monoclinic Hf3Nb3CrN7 (No. 8), +1.5% (010) biaxial strain by DFT (PBE) -> near-Fermi-level density of states (DOS, window half-width ≈ 0.4 eV) 0.343 states/eV per atom
HfTaC2 (R-3m) by DFT (PBEsol) -> volume 11.5 Å³ per atom
tetragonal Mg2ZnO3 (No. 139), shear strain of +4.5% between the [001] and [110] directions by DFT (PBEsol) -> εs 13.8
Sc2Se2Te, sheet by CHGNet 0.3.0 (machine-learned potential) -> lowest zone-centre optic mode frequency (negative when imaginary) 47.47 cm⁻¹